Calculated properties

At the r²SCAN level, the (211) surface plane of tetragonal NaCu4Cd2ZnGa4 in P4/mbm shows a surface energy per unit area of 0.84 J m⁻².
At the r²SCAN+rVV10 level, the (100) surface plane of pyrite-type RhTe2 shows a surface energy per unit area of 0.67 J m⁻².
At the r²SCAN level, beta-CdP2 shows a compression modulus of 62 GPa.
According to r²SCAN+U, triclinic Sn8W8O33 in P1 has a density of 7.35 g/cc and an energy relative to competing phases of 44 meV/atom.
According to r²SCAN+rVV10, a neutral O-site vacancy (VO) in rhombohedral Ba4NiO6 in R-3c has a net magnetic moment of the vacancy supercell relative to the pristine supercell of 0.00 μB.
According to r²SCAN, tetragonal Ba4Hf2C2O7 in P4/nmm has a net spin moment of 0.00 μ_B/atom.
According to r²SCAN, tetragonal CaZrP2 in I41/amd has a formation energy of -1.41 eV per atom.
At the r²SCAN level, orthorhombic MoIrB in Pnma shows a density of 13.89 g/cc, an energy relative to competing phases of 107 meV/atom, an E_coh of 6.64 eV per atom and a density of states at the Fermi energy of 0.33 per eV per atom.
According to r²SCAN, trigonal Nb2MoC3 in P-3m1 has a density of 8.04 g/cc, an energy relative to competing phases of 113 meV/atom, an E_coh of 7.26 eV per atom and a density of states at the Fermi energy of 0.43 per eV per atom.
According to r²SCAN, the (101) surface plane of triclinic Li13Zn11N12 in P1 has a surface energy per unit area of 1.13 J m⁻².
According to r²SCAN, monoclinic Hf5Pt2Cu3In3Sn2 in Cm has a formation energy of -0.56 eV per atom.
At the the study of a defect (r²SCAN, against HSE06's band edges, with one trapped carrier's self-interaction removed) level, interstitial H in Ga2Ge2O7 in P21/c shows a defect formation energy for a midgap Fermi level, minimized over the allowed atomic chemical potentials of -0.60 eV.
At the r²SCAN+rVV10 level, monoclinic CsRbSiTe3 in C2/m shows a G-modulus of 5 GPa and a Young's modulus of 14 GPa.
At the r²SCAN level, Mn3FeCo4Bi2 in I4/mmm shows a largest atomic magnetic moment of 3.76 μB, a magnetization of 1.50 T, a magnitude of the spin polarisation P at the Fermi energy of 8 % and a lowest energy among non-FM spin configurations, referenced to FM of 7 meV per magnetic atom.
According to HSE, orthorhombic Mg3HfTa6O20 in Cmm2 has a formation energy of -3.03 eV per atom.
At the r²SCAN level, P in dilute solid solution in monoclinic KGe3Si2 in C2/m shows a solution energy of P of 0.03 eV, a solution enthalpy ΔH_sol of P at the solid solubility limit of 0.99 eV, a relaxation volume of the P solute of 1.9 Å^3 and a ΔH_sol(saturation) − ΔH_sol(elemental reference) of 0.96 eV.
According to HSE, tetragonal ZnGaAlGeN4 in I-4 has a cell volume per atom of 11.1 Å³/atom.
According to HSE, MnO2 in Pbca has a calculated direct gap E_g^dir of 2.23 eV. When MnO2 (β, P42/mnm) is measured, the band gap is 0.26 eV.
According to r²SCAN+rVV10, PdBi2 in Pa-3 has a density of 11.36 g/cc, an energy relative to competing phases of 25 meV/atom, an E_coh of 3.35 eV per atom and a density of states at the Fermi energy of 0.36 per eV per atom. As measured, PdBi2 (froodite, C2/m) has a density of 11.5 g/cm³ (synthetic, measured).
According to r²SCAN+U, tetragonal Ca6Fe5Ge5O24 in I41/a has a density of 4.47 g/cc and an energy relative to competing phases of 9 meV/atom.
At the r²SCAN level, the (401) surface plane of orthorhombic IrSn3 in Cmce shows a work function φ of 4.52 eV.
At the r²SCAN level, trigonal Al3TaN4 in P3m1 shows a formation energy of -1.42 eV per atom.
According to r²SCAN+rVV10, BaBi2Ru8O24 in P21/m has a cell volume per atom of 13.4 Å³/atom.
According to r²SCAN, rhombohedral Al3RuO6 in R32 has a net spin moment of 0.00 μ_B/atom.